DFT results

According to r2SCAN, SrSnTeO₆ (P312) has a static relative permittivity of 8.7. According to r2SCAN, CrP₂O₇(001) surface (P2₁) has a surface formation energy of 0.72 J/m2. At the r2SCAN level, Ba₃SrMg₂Te₂O₁₂(11-26) surface (R3m) shows a surface formation energy of 1.29 J/m2. At the Boltzmann equation in the hybrid HSE06 level, Cu2HgSiTe2Se2 (C2) (temperature: 300) shows an orientationally averaged κph at room temperature from the BTE with HSE06 force constants of 1.58 W/m·K, a smallest principal value of the HSE06 BTE lattice thermal conductivity tensor at room temperature of 1.32 W/m·K, a max-to-min anisotropy ratio of the phonon thermal conductivity at room temperature from HSE06 BTE calculations of 1.31, a mean ratio of phonon linewidth to phonon frequency at room temperature from the Boltzmann equation with HSE06 force constants of 3.40 % and a κC/(κP + κC) at room temperature (phonon BTE, HSE06) of 5.45 %. At the r2SCAN level, yttrium zinc aluminum germanide (YZnAlGe₂) (P3m1) shows an electron–phonon coupling constant times mean square phonon energy (r2SCAN, including any spin–orbit correction) of 98 meV², an Allen-Dynes logarithmic average frequency ωln (r2SCAN, any SOC correction included) of 16.5 meV and a Bc(0 K) of 0 mT. According to r2SCAN+rVV10, TaSb₃O₇(011) surface (P-1) has a surface formation energy of 0.48 J/m2. At the r2SCAN level, the (0001) face of praseodymium rhodium bromide (PrRhBr) (P-3m1) shows a WF of 4.76 eV. At the r2SCAN level, thorium germanide (Th₂Ge) (I4/mcm) shows a formation enthalpy of -0.64 eV/atom. According to r2SCAN+rVV10, the (10-10) face of barium tin oxide (BaSn₃O₄) (P-62c) has a surface formation energy of 0.55 J/m2. According to r2SCAN, from the Fermi surface, scandium tantalum nitride (Sc₃TaN₄) (Cmmm) has an average Drude plasma frequency of 5.52 eV. According to r2SCAN, hafnium tin carbide (Hf₅Sn₃C) (P6₃/mcm) has a density of 11.96 g/cc, an energy relative to the most stable decomposition products of -2 meV/atom, a cohesive energy Ec of 6.08 eV/atom and a density of states at the Fermi level of 0.56 per eV per atom. At the PBEsol level, the (100) face of LiCa₃Ga₃ intermetallic (C2/m) shows a surface formation energy of 0.73 J/m2. According to r2SCAN+rVV10, Ba2Mg2Sb3 (C2/m) has a κL along the highest-κ direction at room temperature (r2SCAN, BTE) of 2.90 W/m·K. According to r2SCAN+rVV10, scandium indium sulfide (Sc₃InS₆) (R3) has a conduction-band density of states effective mass of 2.62 mₑ, a DOS effective mass md* for holes of 0.91 mₑ, a smallest splitting between the lowest and next conduction bands near the conduction band minimum of 0.52 eV, a smallest principal value of the conduction-band effective mass tensor of 0.77 mₑ, an electron effective mass in the heaviest direction of 1.26 mₑ and an abs(Ec↑ − Ec↓) of 0.00 eV. At the r2SCAN level, CaTi₃Bi₄ intermetallic (Fmmm) shows a bulk modulus B of 61 GPa. According to Meep, on r2SCAN, Ca₁₁Au₄In₉ intermetallic (Cmmm) has a 365 nm extinction ratio as a wire-grid polarizer of 21.2 dB and a transmission of the wire grid at 365 nm of 64 %.